Calculations on Sr-doped polar orthorhombic HfO₂ (Pca2₁) with Sr on 6.25% of cation sites and charge-compensating vacancies on 3.12% of O sites ((111) film at 0% biaxial strain, one quasi-random Hf30Sr2O62 cell, single domain, axis 1 the long one and 3 along the polarization as counted from fluorite) with LDA (remark: not checked against measurements) yield a C11 of 384 GPa, a C22 of 362 GPa, a C33 of 364 GPa, a C23 of 124 GPa, a C13 of 128 GPa and a C12 of 154 GPa.

Calculations on the second transition state in the aqueous cleavage of the Si-O bond of Si(C2H5)(OH)2-OSiH3 (a cluster model of a low-k film or a silane's monolayer) by HF2⁻ (3 further explicit waters, etchant at 1 mol/L, associative path; at this point: Si-O breaks and H transfer) with ωB97M-V/SMD//B3LYP-D4 yield a Si-O Wiberg bond order (bond to the leaving group) of 0.22, a charge of the central Si in Knizia's intrinsic atomic orbital scheme of 1.83 e and a leaving-oxygen IAO charge of -0.91 e.

Calculations on CH₃CHC(ads) → CH₂CHC(ads) + H(ads) on ε-TaN(101̄1) (N termination) with harmonic transition-state theory on optB88-vdW//rev-vdW-DF2 (remark: the same calculation in rev-vdW-DF2 missed its lab check on barriers) yield a decadic logarithm of the forward rate coefficient in s⁻¹ at 200 °C of 5.4, a decadic logarithm of the forward rate coefficient in s⁻¹ at 300 °C of 6.6, a decadic logarithm of the forward rate coefficient in s⁻¹ at 400 °C of 7.4 and a log10 kb (s⁻¹ per site, unit coverages) at 300 °C of 0.8.

With r2SCAN ΔSCF on r2SCAN+rVV10 geometries, we obtain for a C atom (in a molecule with no bond to the surface; bonded to 2 O and C) of intact adsorbed acetic acid on α-cristobalite SiO₂ (101) with silanol number αOH = 4.9 nm⁻² (single silanols) (coverage 0.61 per nm²) (remark: its lab check passed, but had no case like this; less sure, as electrons probably drifted into a level that the hole pulls down) a binding energy Eb of the carbon 1s level with respect to the vacuum level of the surface without adsorbates (calibrated to one measured line) of 295.33 eV.